Si₂Cl₆ on the bare ruthenium (0001) surface, 0.99 intact molecules per nm² / rev-vdW-DF2 (remark: at best metastable, as a reacted form is lower in r2SCAN+rVV10) / shortest Cl(adsorbate)-Ru(surface) bond length 2.61 Å
SiH₃Cl adsorbed on the clean RuAl(110) surface, 1.00 intact molecules per nm² / r2SCAN+rVV10 (remark: at best metastable, as a reacted form is lower in r2SCAN+rVV10) / shortest Cl(adsorbate)-Ru(surface) bond length 2.59 Å / largest change in Si–Cl bond distance upon adsorption 0.036 Å / largest change in Si–H bond distance upon adsorption 0.004 Å